Calculated properties

## monoclinic Sc5Al3 in C2/m, monoclinic, point defect Zn_Al (next to 12 Sc), sublattice concentration 1/12
r²SCAN+SOC results
remark: doubtful: it includes the strain energy of another functional's geometry
substitutional energy: 0.6 eV

## Cu7Zn in Fm-3m, Au substituting for Zn, 1 in 4
hybrid DFT (HSE06) results
remark: doubtful: it includes the strain energy of another functional's geometry
substitutional energy: 0.0 eV

## Ge2Sb2SeTe4 in Cm, Sn substituting for Sb (next to 2 Se and 4 Te), 1 in 8
DFT (PBEsol) results
remark: doubtful
substitutional energy: -0.3 eV

## hexagonal Cu3In in P6_3/mmc, hexagonal, point defect Hg_In, sublattice concentration 1/6
hybrid DFT (HSE06) results
remark: doubtful: it includes the strain energy of another functional's geometry
substitutional energy: 0.4 eV

## rhombohedral MoO2 in R3m, rhombohedral, point defect P_O (site 1 of 2), sublattice concentration 1/24
DFT (LDA) results
remark: doubtful: it includes the strain energy of another functional's geometry
substitutional energy: 4.3 eV

## monoclinic PdSnSe4 in C2/m, monoclinic, point defect Te_Se (next to 2 Pd and 1 Sn), sublattice concentration 1/24
SCAN+rVV10 results
substitutional energy: 0.2 eV

## monoclinic Sc3Fe8Ga in Cm, monoclinic, point defect Os_Fe (site 1 of 4), sublattice concentration 1/24
DFT (r2SCAN) results
substitutional energy: -0.3 eV

## cubic Sc2RuNi in Fm-3m, cubic, point defect Zr_Sc, sublattice concentration 1/16
MACE-MPA-0 (machine-learned potential) results
substitutional energy: 0.0 eV

## rhombohedral Ba8Pd3Cu in R-3m, rhombohedral, point defect Li_Pd, sublattice concentration 1/6
PET-MAD-S 1.6 (machine-learned potential) results
substitutional energy: 1.9 eV

## trigonal VWN2 in P3m1, trigonal, point defect Mn_V (site 3 of 3), sublattice concentration 1/12
r²SCAN+rVV10 results
remark: doubtful: it includes the strain energy of another functional's geometry
substitutional energy: 1.7 eV

## monoclinic RhSi2 in C2/m, monoclinic, point defect Pd_Rh (site 2 of 2), sublattice concentration 1/12
hybrid DFT (HSE06) results
substitutional energy: 0.9 eV

## CaNi6As4 in P-6m2, Zn substituting for Ni (11-fold site), 1 in 18
DFT (PBEsol) results
substitutional energy: 0.9 eV

## tetragonal SnS2 in I-42d, tetragonal, point defect Bi_Sn, sublattice concentration 1/10
DFT (r2SCAN) results
substitutional energy: 1.7 eV

## WMo2Se2Te4 in P3m1, P substituting for Te (site 2 of 4), 1 in 28
hybrid DFT (HSE06) results
remark: doubtful: it includes the strain energy of another functional's geometry
substitutional energy: 0.6 eV

## A15 V3Au, point defect Mg_Au, sublattice concentration 1/8
hybrid DFT (HSE06) results
substitutional energy: 1.4 eV

## MgHgSi2As4 in I-4, Ga substituting for Si (site 2 of 2), 1 in 16
DFT (PBEsol) results
substitutional energy: 0.3 eV

## cubic InGa2 in Fd-3m, cubic, point defect Hg_In, sublattice concentration 1/8
DFT (PBEsol) results
remark: doubtful
substitutional energy: 0.0 eV

## monoclinic Ag2HgSnSSe3 in Cm, monoclinic, point defect Ga_Hg, sublattice concentration 1/4
DFT (LDA) results
remark: doubtful: it includes the strain energy of another functional's geometry
substitutional energy: -0.6 eV

## monoclinic BaHf2O5 in C2/m, monoclinic, point defect Ca_Ba (12-fold site), sublattice concentration 1/6
DFT (r2SCAN) results
substitutional energy: 0.5 eV

## tetragonal ordered CdGe0.5Si0.5P2 in I-4, tetragonal, point defect Se_P, sublattice concentration 1/20
DFT (r2SCAN) results
remark: doubtful
substitutional energy: 0.6 eV

## Ir2AuZn3 in C2/m, Ga substituting for Zn (8-fold site), 1 in 12
DFT (PBEsol) results
substitutional energy: -0.3 eV

## orthorhombic InS in Pnnm, orthorhombic, point defect Al_S, sublattice concentration 1/16
DFT (r2SCAN) results
substitutional energy: 4.1 eV

## ZrTi2NiSi4 in Pm, W substituting for Zr, 1 in 4
PET-OMat-S (machine-learned potential) results
substitutional energy: 1.8 eV

## stibnite (Sb2S3), point defect Ca_Sb (3-fold site), sublattice concentration 1/16
HSE06+D3(BJ) results
remark: doubtful: it includes the strain energy of another functional's geometry
substitutional energy: -3.2 eV

## tetragonal ordered In0.5Ga0.5Sn in P4/mmm, tetragonal, point defect Zn_Ga, sublattice concentration 1/8
MS1 results
remark: doubtful: it includes the strain energy of another functional's geometry
substitutional energy: 0.6 eV

## triclinic ZnIn2SSe3 in P1, triclinic, point defect Sb_Se (site 2 of 3), sublattice concentration 1/15
DFT (PBEsol) results
substitutional energy: 1.8 eV

## tetragonal Zn2TiO4, point defect Te_Zn (6-fold site), sublattice concentration 1/8
hybrid DFT (HSE06) results
substitutional energy: 5.5 eV

## hexagonal ordered Ge0.5SiSn0.5C in P6_3mc, hexagonal, point defect As_Sn, sublattice concentration 1/8
hybrid DFT (HSE06) results
substitutional energy: 1.5 eV

## SrLaAuSTe2 in Cmcm, K substituting for Sr, 1 in 6
SevenNet-0 (machine-learned potential) results
substitutional energy: 1.3 eV

## tetragonal Ag2HgGeS4 in I-42m, tetragonal, point defect P_S, sublattice concentration 1/16
DFT (PBEsol) results
substitutional energy: 1.1 eV

## γ-Ag3SI, point defect Te_I, sublattice concentration 1/9
PET-OMat-S (machine-learned potential) results
substitutional energy: 0.6 eV

## Ir3Pt in I4/mmm, Ni substituting for Pt, 1 in 8
hybrid DFT (HSE06) results
substitutional energy: 0.1 eV